Calculated properties

Task: estimate the DFT-LDA result for full-Heusler Co₂MnSi (remark: without LO-TO splitting).
Answer: ω_max(Γ) 334 cm-1

Task: estimate the SevenNet-0 (machine-learned potential) result for W₂Mo₅CrN₈ (space group No. 6) (remark: without LO-TO splitting).
Answer: ω_max(Γ) 574 cm-1